DFT results

TiV$_2$O$_6$ (space group C2/m) by r2SCAN+U -> net spin moment 0.00 μ_B/atom
Tb$_2$Er$_2$Fe$_2$NiCuC$_4$ (space group P$\bar{4}$m2) by DFT (r2SCAN) (remark: 4f moments left out) -> net spin moment 0.00 μ_B/atom
Hf$_{12}$Zr$_3$CrC$_{16}$ (space group Im$\bar{3}$m) by DFT (r2SCAN) -> net spin moment 0.00 μ_B/atom
Zn$_2$W$_3$O$_8$ (space group P2$_1$3) by r2SCANh -> net spin moment 0.00 μ_B/atom
ZnScNb2N5 (space group P3m1) by DFT (r2SCAN) -> net spin moment 0.01 μ_B/atom
Cu$_3$Zn$_2$O$_5$ (space group P4$_2$/mmc) by DFT (r2SCAN) -> net spin moment 0.00 μ_B/atom
Cs$_4$SiBr$_3$ (space group I$\bar{4}$3m) by DFT (r2SCAN) -> net spin moment 0.00 μ_B/atom
MnWO7Se (space group P-1, triclinic) by r2SCAN+U+rVV10 -> net spin moment 0.00 μ_B/atom
ScFeRh$_2$Al$_2$ (space group P4/mmm) by DFT (r2SCAN) -> net spin moment 0.00 μ_B/atom
Ba2ZnMoO6 (space group Fm-3m) by DFT (r2SCAN) -> net spin moment 0.00 μ_B/atom
Th5Co2Pd13 (space group C2/m) by DFT (r2SCAN) -> net spin moment 0.00 μ_B/atom
Mn$_7$As$_3$ (space group I4/mmm) by r2SCAN+rVV10 -> net spin moment 0.00 μ_B/atom
LaRuSiO5 (space group P212121) by DFT (r2SCAN) (remark: the magnetic order is undecided) -> net spin moment 0.12 μ_B/atom
Na$_2$CuP (space group Cmcm) by r2SCAN+rVV10 -> net spin moment 0.00 μ_B/atom
Ge$_2$Sb$_4$Se$_3$ (space group R$\bar{3}$m) by r2SCAN+D4 -> net spin moment 0.00 μ_B/atom
BaCr$_5$Fe$_3$ (space group Amm2) by DFT (r2SCAN) (remark: the magnetic order is undecided) -> net spin moment 0.00 μ_B/atom
CoSnSi2 (space group P4/mmm) by DFT (r2SCAN) -> net spin moment 0.27 μ_B/atom
Zn2SnSb2Te (space group P3m1) by r2SCAN+rVV10 -> net spin moment 0.00 μ_B/atom
YMgCu$_4$ (space group F$\bar{4}$3m) by revTPSS -> net spin moment 0.00 μ_B/atom
Nb$_4$Si (space group C2/m) by DFT (r2SCAN) -> net spin moment 0.00 μ_B/atom
Na$_2$Se$_2$O$_7$ (space group C2/c) by hybrid DFT (HSE06) -> net spin moment 0.00 μ_B/atom
Sr$_3$(O$_3$)(O$_2$)$_2$ (space group C2) by DFT (r2SCAN) -> net spin moment 0.00 μ_B/atom
BiICl$_2$ (space group Cmcm) by r2SCAN+rVV10 -> net spin moment 0.00 μ_B/atom
Sr$_2$YBiSe$_5$ (space group P4/mmm) by DFT (r2SCAN) -> net spin moment 0.00 μ_B/atom
Sn$_2$Sb$_2$O$_5$ (space group Cmc2$_1$) by r2SCAN+rVV10 -> net spin moment 0.00 μ_B/atom
ZrSi3 (space group I4/mmm) by DFT (r2SCAN) -> net spin moment 0.00 μ_B/atom
AuGa$_3$O$_6$ (space group P4/mbm) by DFT (r2SCAN) -> net spin moment 0.00 μ_B/atom
HfSn$_2$O$_6$ (space group Pnnm) by r2SCAN+rVV10 -> net spin moment 0.00 μ_B/atom
SrMgMn$_2$O$_3$Te (space group I4mm) by DFT (r2SCAN) -> net spin moment 0.00 μ_B/atom
GaAlBN$_3$ (space group R3m) by DFT (r2SCAN) -> net spin moment 0.00 μ_B/atom
Sn4YCsS10 (space group P-1, triclinic) by r2SCAN+rVV10 -> net spin moment 0.00 μ_B/atom
PdHf$_2$O$_6$ (space group C2/c) by DFT (r2SCAN) -> net spin moment 0.00 μ_B/atom